| compound | space group | functional | rigidity modulus [GPa] | tensile modulus [GPa] |
|---|---|---|---|---|
| CeCrSbO₆ | P-31c | r²SCAN+U | 69 | 183 |
| Ti3Al2O | P4132 | r²SCAN+rVV10 | 114 | 276 |
| CaY₂Te₃ | P-3m1 | r²SCAN+rVV10 | 25 | 65 |
| Ga₄SiO₈ | C2/m | r²SCAN | 89 | 231 |